{"formula": "4H-silicon carbide", "case": "Be dopant on a C site (Be_C), C(k) site, total magnetization 1 μ_B (q = +3) and 0 μ_B (q = +2)", "xc": "HISS", "remark": "it has rearranged away from the named sites; a lower electronic state was found; such values missed their lab check", "emission width at 0 K (electron capture at charge +3) [eV]": 0.46}
{"formula": "c-silicon", "case": "Ga on a lattice site paired with an interstitial C atom (Ga_Si–Cᵢ), total magnetization (μB): 1 for q = 0, 0 for q = -1, metastable minimum for q = -1", "xc": "DD-r2SCAN", "remark": "such values missed their lab check", "emission width at 0 K (hole capture at charge -1) [eV]": 0.12}
{"formula": "monoclinic HfO2", "sg": "P21/c", "case": "interstitial Au, net spin 0 μB at charge +3 and 1 μB at charge +2", "xc": "HISS", "remark": "one charge is never the lowest (negative U); such values missed their lab check", "emission width at 0 K (electron capture at charge +3) [eV]": 0.70}
{"formula": "beta-silicon nitride", "case": "Os dopant on a Si site (Os_Si), net magnetization 0 μB (q = 0), 1 μB (q = -1)", "xc": "DD-r2SCAN", "remark": "such values missed their lab check", "emission width at 0 K (hole capture at charge -1) [eV]": 0.53}
{"formula": "IGZO", "sg": "#10", "case": "Au dopant on a Ga site (Au_Ga), ordered-cation model, N↑ − N↓ equivalent to 1 μB at q = +1 and 0 μB at q = 0", "xc": "DD-r2SCAN", "remark": "such values missed their lab check", "emission width at 0 K (electron capture at charge +1) [eV]": 0.45}
{"formula": "alpha-Al2O3", "sg": "R-3c", "case": "Pd on Al's site, net spin 1 μB at charge 0 and 2 μB at charge -1", "xc": "HSE06", "remark": "such values missed their lab check", "emission width at 0 K (electron capture at charge 0) [eV]": 0.79}